DFT results

Q: What does BLYP give for BaAuCu [P-6m2, #187]?
A: The theoretical VBM–CBM gap is 0.00 eV.

Q: What does hybrid DFT (HSE06) give for CuAg [P-3m1, #164]?
A: The theoretical VBM–CBM gap is 0.00 eV.

Task: estimate the DFT (r2SCAN) result for Mg2BiAsP2 [P1, #1].
Answer: theoretical VBM–CBM gap 1.10 eV

Q: What does hybrid DFT (HSE06) give for B4As3P [Cm, #8]?
A: The theoretical VBM–CBM gap is 1.74 eV.

Task: estimate the HSE06+D3 result for RhScBr6 [C2] (on the lattice of RhAlBr6).
Answer: theoretical VBM–CBM gap 2.98 eV

Q: What does WC give for Cu2GaZn3 [P-4m2, #115] (in the unit cell of Cu2GaAl3)?
A: The theoretical VBM–CBM gap is 0.00 eV.

Q: What does hybrid DFT (HSE06) give for SrMg2Zn2Ga2 [R-3m]?
A: The theoretical VBM–CBM gap is 0.00 eV.

Task: estimate the hybrid DFT (HSE06) result for RbK3Na4S4 [I4mm, #107] ([100], [001] shear strain component = +1.8%).
Answer: theoretical VBM–CBM gap 3.49 eV

Task: estimate the HSEsol result for InGa3NAs3 [Pm] (+3% biaxial strain in the (010) plane).
Answer: theoretical VBM–CBM gap 0.00 eV

Q: What does vdW-DF give for SrAuZn2Si [Fmm2, #42]?
A: The theoretical VBM–CBM gap is 0.00 eV.

Q: What does DFT (r2SCAN) give for hexagonal WSi2 [P6_222, #180] ((10-10) plane strained biaxially by +2%, remaining dimensions unchanged)?
A: The theoretical VBM–CBM gap is 0.16 eV.
Measurements on WSi2 (hexagonal, P6222) find a band gap of 0.4 eV (film, thermal gap from intrinsic region above 800 K, metastable phase, sheet resistivity vs temperature).

Q: What does HSE12s give for Ba2TaVN6 [Amm2, #38]?
A: The theoretical VBM–CBM gap is 0.75 eV.